compound, symmetry, case, theory, remark, result
cuprite (Cu2O), -, "Zn dopant on a Cu site complexed with a Zn dopant on a Cu site, lowest-energy configuration for each charge state", hybrid DFT (HSE06), not checked against measurements, "P_min (q = 0), lowest principal value of the elastic dipole tensor P_ij (P > 0 for expansion) 3.2 eV; intermediate principal elastic dipole component, charge 0 (sign convention: positive = expansive) 3.5 eV; P_1 in the 0 charge state (elastic dipole principal values ordered P_1 ≥ P_2 ≥ P_3, positive for dilatation of the crystal) 6.1 eV"
amorphous In-Ga-Zn oxide (In:Ga:Zn = 2:1:2), -, "In atom (with a share of the trapped electrons; neighbours O at 2.14, 2.20 and 2.27 Å; nearest metal In at 2.84 Å; 3.62 Å from the defect) at interstitial H (charge -1; as a hydroxyl; nearest metals Zn at 2.5 Å, In at 2.7 Å, In at 2.8 Å, In at 3.0 Å and Zn at 3.1 Å)", DFT (r2SCAN), "not checked against measurements; a learned potential made the glass; metals trap two of the electrons, and in HSE06 such forms are almost never as stable as charge +1; includes a lasting rearrangement of the glass; without the cell's charged background, about 0.2 eV higher per unit of positive charge; with the core hole its sign may differ", initial-state In 1s binding energy relative to the average for indium in the defect-free film 0.48 eV; initial-state indium 1s core-electron binding energy minus that of the same atom without the defect 0.34 eV
reaction Pt(MeCp)(CH3)3(g) + 9 H2O(g) → Pt(s) + 9 CO(g) + 17 H2(g), -, -, RPBE//rev-vdW-DF2, "this method missed its lab check, putting depositions too far uphill", ΔE_el for the reaction 13.73 eV; Gibbs free energy of reaction at 200 °C and 1 bar partial pressure of each gas 0.52 eV; Gibbs free energy of reaction at 300 °C and 1 bar partial pressure of each gas -1.49 eV; Gibbs free energy of reaction at 400 °C and 1 bar partial pressure of each gas -3.54 eV
Mo3Si, Pm-3n, Be hopping between interstitial positions, DFT (r2SCAN), -, Bader charge on Be at the saddle point 1.16 e; local magnetic moment on Be in the transition state 0 μ_B; defect relaxation volume in the saddle-point configuration 11.7 Å^3; closest Be-Si contact in the saddle-point configuration 2.03 Å; closest Be-Mo contact in the saddle-point configuration 2.05 Å